Simulation summary

baddeleyite-type HfO2, complex of a N dopant on an O site and a Sn dopant on a Hf site, charge 0, spin 1/2, on the O site with 3 Hf at a mean 2.08 Å, about C1 symmetry, nucleus: O with 3 Hf at 2.03 to 2.14 Å, 2.87 Å from the atom with the most spin | HSE (remark: this charge is never the stable one) | ¹⁷O A-tensor eigenvalue of smallest magnitude: -2.42 MHz | ¹⁷O A-tensor eigenvalue of intermediate magnitude: -2.67 MHz | largest-magnitude principal value of the ¹⁷O hyperfine tensor: -15.8 MHz | core correction A_1c to the ¹⁷O Fermi-contact hyperfine coupling: 3.52 MHz
alpha-Al2O3, Ag dopant on an Al site, charge +1, spin 1/2, about C1 symmetry, nucleus: O with 3 Al at 1.85 to 1.99 Å and 1 Ag at 2.12 Å, 2.12 Å from the atom with the most spin | HSE | ¹⁷O A-tensor eigenvalue of smallest magnitude: -13.9 MHz | ¹⁷O A-tensor eigenvalue of intermediate magnitude: -14.1 MHz | largest-magnitude principal value of the ¹⁷O hyperfine tensor: -139 MHz | core correction A_1c to the ¹⁷O Fermi-contact hyperfine coupling: 34.8 MHz
m-ZrO2, Ir dopant on a Zr site, charge +2, spin 3/2, about C1 symmetry, nucleus: O with 1 Ir at 1.93 Å and 2 Zr at 2.14 Å, 1.93 Å from the atom with the most spin | HSE | ¹⁷O A-tensor eigenvalue of smallest magnitude: -1.57 MHz | ¹⁷O A-tensor eigenvalue of intermediate magnitude: 3.80 MHz | largest-magnitude principal value of the ¹⁷O hyperfine tensor: -15.4 MHz | core correction A_1c to the ¹⁷O Fermi-contact hyperfine coupling: 5.10 MHz